First-principles data

At the RPBE//r2SCAN+rVV10 level, the reaction O-H* + GeCl4 + MeNH2 → O-GeCl3* + MeNH2·HCl (first ligand exchange) on (101) face of α-cristobalite (SiO$_2$) bearing 4.9 single silanols (≡Si–OH) per square nanometre (1.63 nm² cell) (remark: r2SCAN+rVV10 missed its lab check on barriers) shows an activation barrier (from the adsorbed state) of 0.48 eV, a transition-state energy (relative to the separated reactants) of 0.36 eV, a reverse barrier (from the adsorbed products) of 0.67 eV and an overall barrier (largest rise from any state to a later one, desorption included) of 0.48 eV.
According to HSE06-D3(BJ)//r2SCAN+rVV10, the reaction PH2* → PH* + H* (decomposition of an adsorbed fragment; the group's H moves to a surface Ge atom that is two bonds from its site, and its P atom bonds to a surface Ge atom that is two bonds from its site) at the two atoms of one dimer (Ge-PH2 and Ge-H) on otherwise clean Ge(001)-2×1 with its in-plane lattice constant strained by −3.0% (2.41 nm² cell) (remark: r2SCAN+rVV10 missed its lab check on barriers; its electronic state is in doubt; may be too high, as neighbouring dimers tilt alike at a saddle) has an activation barrier of 1.60 eV and a reverse barrier of 1.05 eV.